First-principles data

Al2Zn2Ca (I4/mmm, no. 139) | r2SCAN+rVV10 | density: 3.97 g/cm³ | cohesive energy: 2.94 eV/atom | states at Fermi level: 0.34 per eV per atom
NaCo(CO3)2 (R-3), compare: mixture | DFT-PBE | band gap in PBE: 1.35 eV